Computed values

compound & case & theory & remark & result \\
\hline
(10-10) 180° domain wall in wurtzite Al0.741Mg0.130Hf0.130N & the zigzag inversion boundary IDB*, one random arrangement of 216 sites & LDA on r²SCAN+rVV10 geometries & not checked against measurements & wall energy 176 mJ/m²; mean DW migration barrier, planar wall, per step 330 mJ/m² \\
the 180° domain wall on (10-10) in R3c LiTaO3 & the X wall, at -3% biaxial strain across the polar axis & r²SCAN+rVV10 & not checked against measurements; the cell's two walls differ & wall energy 119.8 mJ/m²; activation energy per unit area for moving the entire domain wall one step 32.0 mJ/m²; lattice depinning field of the domain wall moving as a whole, 0 K 6.9 MV/cm \\
(100) 180° domain wall in orthorhombic Pca21 Hf0.5Zr0.5O2 & with the tetragonal pattern reversed and the polar layers in register, cations ordered in planes that alternate along c & HSE06 on r²SCAN+rVV10 geometries & not checked against measurements & wall energy 313.1 mJ/m²; coherent domain-wall motion barrier per step, with O kept in its cation tetrahedron 873.4 mJ/m² \\
(10-10) 180° domain wall in wurtzite AgI & the zigzag inversion boundary IDB*, at -3% biaxial strain across the polar axis & r²SCAN+rVV10 & not checked against measurements; the cell's two walls may interact; sensitive to the k-mesh; a lower form on the path isn't counted & wall energy -70.4 mJ/m² \\
(10-10) 180° domain wall in wurtzite Ga0.750Sc0.250N & the zigzag inversion boundary IDB*, one random arrangement of 216 sites & r²SCAN+rVV10 & not checked against measurements & wall energy 229 mJ/m² \\
(010) 180° domain wall in orthorhombic Pca21 HfO2 & with the tetragonal pattern kept and the polar layers in register, strained across the polar axis by 0% along a and -1.5% along b & PBEsol & not checked against measurements & wall energy 436 mJ/m²; coherent domain-wall motion barrier per step, with O kept in its cation tetrahedron 75.8 mJ/m²; difference in polarization between the two sides of the wall, O staying in its cation tetrahedron 113.5 μC cm⁻² \\
(31-40) 180° domain wall in wurtzite ZnO & an IDB* with a kink every 3½ cells, whose step moves those kinks, at -3% biaxial strain across the polar axis & HSE06 on r²SCAN+rVV10 geometries & not checked against measurements & wall energy 187.7 mJ/m²; activation energy per unit area for moving the entire domain wall one step 92.0 mJ/m² \\
(21-30) 180° domain wall in wurtzite GaP & an IDB* with a kink every 2½ cells, whose step moves those kinks, at +3% biaxial strain across the polar axis & r²SCAN+rVV10 & not checked against measurements & wall energy 243.2 mJ/m²; activation energy per unit area for moving the entire domain wall one step 171.9 mJ/m²; polarization change from one side of the DW to the other 179.7 μC cm⁻² \\